Simulation summary

crystal; symmetry; case; theory; result
AlSb; F-43m; interstitial Si; DD-RSH-CAM; "distance from the Si atom to its nearest neighbour, Al (charge 0) 2.51 Å; distance from the Si atom to its nearest neighbour, Al (charge -2) 2.33 Å"
α-aluminum fluoride; -; Si atom occupying a F lattice site; HSE06 hybrid DFT; "distance from the Si atom to its nearest neighbour, Al (charge -3) 2.26 Å; displacement of the Si atom from the lattice site (charge -3) 1.06 Å"
zinc-blende aluminum arsenide; F4̄3m, #216; Si atom occupying an As lattice site; r2SCAN meta-GGA; "distance from the Si atom to its nearest neighbour, Al (charge 0) 2.51 Å; displacement of the Si atom from the lattice site (charge 0) 0.03 Å"